DFT results

LuAlNb$_{2}$O$_{8}$ (Cm) | rSCAN (remark: doubtful) | hole effective mass (harmonic mean over directions): 5.198 m₀
cubic BZO | PBE (remark: doubtful) | hole effective mass (harmonic mean over directions): 1.232 m₀
cubic perovskite potassium lead tribromide | r2SCAN | hole effective mass (harmonic mean over directions): 0.172 m₀ | modulus of rigidity (Hill average): 7.99 GPa | Young's modulus (Voigt–Reuss–Hill average): 21.25 GPa | elastic stiffness c11: 50.42 GPa | elastic stiffness c12: 6.10 GPa
CdBeSSe (P3m1) | PBE | hole effective mass (harmonic mean over directions): 0.449 m₀
LaBiGa$_{2}$O$_{6}$ (R32) | RPBE | hole effective mass (harmonic mean over directions): 1.621 m₀
rhombohedral Al$_3$As$_5$GaIn (R3m) | PBE | hole effective mass (harmonic mean over directions): 0.137 m₀
Cd$_{3}$Be$_{3}$S$_{5}$Se (P3m1), uniaxial strain ∥ [0001]: -1% | PBEsol | hole effective mass (harmonic mean over directions): 0.555 m₀ | strain energy: 0.863 meV/atom | applied uniaxial stress (σ > 0 for tension): -1.282 GPa
ferroelectric LiNbO3 (R3c), -1% uniaxial strain along [1-100] | r2SCAN | hole effective mass (harmonic mean over directions): 1.907 m₀ | strain energy: 0.593 meV/atom | applied uniaxial stress (σ > 0 for tension): -1.814 GPa
Na2Mg2CS (P4mm), +1.5% biaxial strain in the (001) plane, other dimensions held | r2SCAN | hole effective mass (harmonic mean over directions): 0.929 m₀
InGaO$_{3}$ (C2/m), at 16 gigapascals | r2SCAN | hole effective mass (harmonic mean over directions): 1.958 m₀
Pb$_{2}$TiSnO$_{6}$ (Pmm2), under biaxial strain of -1.5% in the (001) plane | PBEsol | hole effective mass (harmonic mean over directions): 0.531 m₀ | strain energy: 4.112 meV/atom | mean in-plane stress σ$_{∥}$ (positive = tensile): -3.045 GPa
Ga$_{2}$AlP$_{2}$As (P3m1) | PBEsol+D3(BJ) | hole effective mass (harmonic mean over directions): 0.200 m₀
titanium(IV) sulfide (Pca2$_{1}$), in the HfS$_{2}$ lattice | PBE | hole effective mass (harmonic mean over directions): 0.484 m₀
TlAg$_{3}$Se$_{2}$ (C2/m), under biaxial strain of -2.4% in the (001) plane | r2SCAN (remark: doubtful) | hole effective mass (harmonic mean over directions): 0.349 m₀
In$_{3}$GaSe$_{3}$S (P3m1), under biaxial strain of -0.5% in the (0001) plane | PBE+D3(BJ) | hole effective mass (harmonic mean over directions): 0.176 m₀ | strain energy: 0.384 meV/atom | mean in-plane stress σ$_{∥}$ (positive = tensile): -0.432 GPa
Na$_{2}$Li$_{2}$OSe (R3m) | PBE+D3 (remark: doubtful) | hole effective mass (harmonic mean over directions): 0.663 m₀
macedonite (lead titanium oxide) | MS2 | hole effective mass (harmonic mean over directions): 0.470 m₀
Rb$_{2}$TlBiCl$_{6}$ (Fm-3m) | PBEsol | hole effective mass (harmonic mean over directions): 0.174 m₀
Se3Cl2 (P21/c), +2.4% uniaxial strain along [100] | r²SCAN+D3(BJ) (remark: doubtful) | hole effective mass (harmonic mean over directions): 1.324 m₀
GeSb2Te4, sheet | PBEsol | hole effective mass (harmonic mean over directions): 0.218 m₀
Ge$_{2}$SSe, ultrathin sheet | PBE | hole effective mass (harmonic mean over directions): 0.315 m₀
cadmium indium selenide (P-42m) | PBEsol | hole effective mass (harmonic mean over directions): 0.743 m₀
Y$_{4}$Sc$_{2}$InGaN$_{8}$ (Cm), -3.6% (001) biaxial strain, out-of-plane dimension fixed | r2SCAN | hole effective mass (harmonic mean over directions): 0.672 m₀
AgNbO3 (Pm-3m) | r2SCAN | hole effective mass (harmonic mean over directions): 1.581 m₀